compound & space group & system & method & remark & substitution energy E_sub [eV] \\
\hline
ordered Ge1.5Si1.5N4 & C2, no. 5 & substitutional oxygen on the nitrogen site (O_N) (site 2 of 4), 1 in 16 & PBEsol & - & -0.6 \\
HfTiSe2Te2 & Pm & Sb substituting for Te (next to 1 Hf and 2 Ti), 1 in 8 & r2SCAN+D3(BJ) & - & 1.3 \\
GeSi2N4 & R3m, no. 160 & substitutional aluminum on the germanium site (Al_Ge) (4-fold site), 1 in 4 & LAK & doubtful: it includes the strain energy of another functional's geometry & -0.7 \\
ReMoO6 & P4mm, no. 99 & substitutional niobium on the molybdenum site (Nb_Mo), 1 in 4 & PET-MAD-S 1.6 (machine-learned potential) & - & -2.2 \\